Simulation summary

Compound & Symmetry & Functional & Theoretical minimum direct band gap [eV] \\
\hline
BaZnO2 & Pnma & DFT-r2SCAN & 2.73 \\
Bi3GaPoTe4 & P3m1 & DFT-HSE06 & 0.47 \\